Simulation summary

We ran PBEsol on Co$_3$V (100) (space group #139) (5.2 Å thick layer) (remark: doubtful) and found that its density of states within about 0.2 eV of the Fermi energy is 1.571 states/eV per atom, its near-E$_F$ spin polarization is -40.29 % and its largest single-site spin moment (m$_{max}$) is 1.540 Bohr magnetons.

When a 2D sheet of hafnium ditelluride (HfTe$_2$) (space group #164) (thickness 1 layer) is calculated with PBEsol, the density of states within about 0.2 eV of the Fermi energy is 0.254 states/eV per atom.

We ran r2SCAN+D3(BJ) on a (100) thin film of AlNaSi (approximately 8 Å thick, with Sn on the outermost Al sites) (remark: doubtful) and found that its density of states within about 0.2 eV of the Fermi energy is 0.150 states/eV per atom.

We ran RPBE on a (311) thin film of aluminum (Al) (approximately 11 Å thick, with Ag on the outermost Al sites) (remark: doubtful) and found that its density of states within about 0.2 eV of the Fermi energy is 0.391 states/eV per atom.

We ran r2SCAN on NbScSi$_2$ (010) (space group #26) (10.4 Å thick layer) and found that its density of states within about 0.2 eV of the Fermi energy is 0.654 states/eV per atom.

When a (100) thin film of CuAl (approximately 11 Å thick, with Sn on the outermost Al sites) is calculated with LDA, the density of states within about 0.2 eV of the Fermi energy is 0.290 states/eV per atom.

We ran PBE on NiMoSi (110) (space group #216) (5.9 Å thick layer) and found that its density of states within about 0.2 eV of the Fermi energy is 0.815 states/eV per atom, its near-E$_F$ spin polarization is 43.10 % and its largest single-site spin moment (m$_{max}$) is 0.785 Bohr magnetons.

We ran PBEsol on theta-tantalum nitride (11$\bar{2}$0) (5.9 Å thick layer) and found that its density of states within about 0.2 eV of the Fermi energy is 0.559 states/eV per atom.

We ran PBE+D3(BJ) on γ-magnesium silver antimonide (110) (6.9 Å thick layer) and found that its density of states within about 0.2 eV of the Fermi energy is 0.227 states/eV per atom.

We ran PBE+D3(BJ) on a sheet of NbWN2I2 (space group Cm) (2 layers) and found that its density of states within about 0.2 eV of the Fermi energy is 0.402 states/eV per atom.

We ran PBE on rock-salt niobium carbide (110) (space group #225) (11.0 Å thick layer) and found that its density of states within about 0.2 eV of the Fermi energy is 0.393 states/eV per atom.

When CoWHf (110) (space group #69) (6.4 Å thick layer) is calculated with PBEsol, the density of states within about 0.2 eV of the Fermi energy is 1.078 states/eV per atom.

We ran PBEsol on ReVB$_4$ (space group #187) and found that its density of states within about 0.2 eV of the Fermi energy is 0.281 states/eV per atom, its arithmetic mean of the Voigt and Reuss shear moduli is 222.0 GPa, its VRH-averaged elastic modulus E is 534.5 GPa, its stiffness matrix element C11 is 516.3 GPa, its stiffness matrix element C12 is 226.9 GPa and its stiffness matrix element C13 is 93.26 GPa.

We ran PBE on VHfSi$_4$ (010) (space group #38) (3.6 Å thick layer) and found that its density of states within about 0.2 eV of the Fermi energy is 1.240 states/eV per atom.

When Cu$_2$Co (space group #139) is calculated with r2SCAN, the density of states within about 0.2 eV of the Fermi energy is 0.659 states/eV per atom, the average band velocity magnitude at E$_F$ is 4.116 10⁵ m/s, the near-E$_F$ spin polarization is -59.03 % and the largest single-site spin moment (m$_{max}$) is 1.889 Bohr magnetons.

We ran PBE on hexagonal nickel selenide (10$\bar{1}$0) (space group #194) (12.5 Å thick layer) and found that its density of states within about 0.2 eV of the Fermi energy is 0.632 states/eV per atom.